Crystal & Space group & System & Functional & Remark & Result \\
\hline
MgBeSi2P4 & I-4 & Cd on the Mg site, sublattice concentration 1/4 & HSE06 & - & calculated widest gap near the Fermi level 1.992 eV; calculated gap between filled and empty levels 1.992 eV \\
Ir5Co4 & I4/mmm & - & PBEsol+DMFT & not the ground state & largest lasting moment of a d shell in the paramagnet 0.555 μB; largest instantaneous moment of a d shell 1.593 μB; mass enhancement of the quasiparticles 1.547 \\
Y3TiGa12 & P4/mmm & neutral vacant Ga site (site 3 of 5), cell size N_atoms = 32 & HISS & - & density of states within about 0.4 eV of the Fermi level 0.328 states/eV per atom \\
(11-20)-oriented Zr4GeC2S surface & P-6m2 & 6.7-Å-thick slab & r2SCAN & - & density of states within about 0.2 eV of the Fermi level 0.561 states/eV per atom \\
(1 1 0)-oriented RuPt5 surface & P4/mmm & 7.7-Å-thick slab & HSE06 & doubtful: it includes the strain energy of another functional's geometry & surface energy 2.2 J/m2 \\
Ni4AuGa3 & P4/mmm & neutral Au-on-Ni antisite, 32-atom cell, from the pure elements & PBEsol & - & formation energy 1.1 eV \\
(1 1 0)-oriented RhPdNiAl surface & F-43m & 4.2-Å-thick slab & r2SCAN & doubtful: it includes the strain energy of another functional's geometry & surface energy 1.8 J/m2 \\
Hf2S3 & - & film with its surfaces parallel to the (010) planes, around 11 angstroms thick, outermost sulfur swapped out for selenium & PBEsol & - & calculated band gap 0.0 eV \\